formula; symmetry; case; theory; length of the most stretched Al–N bond at 0% tensile strain [Å]; length of the most stretched Al–N bond at 1% tensile strain [Å]; length of the most stretched Al–N bond at 2.5% tensile strain [Å]; length of the most stretched Al–N bond at 5% tensile strain [Å]; length of the most stretched Al–N bond at 7.5% tensile strain [Å]; length of the most stretched Al–N bond at 10% tensile strain [Å]
AlN; P63mc; ordered alloy with Mg on 1 of 8 Al sites, wurtzite structure, neutral Al7MgN8 cell of symmetry P3m1, in tension along [0001], other stresses relaxed; r²SCAN; 1.915; 1.926; 1.944; 1.980; 2.028; 2.091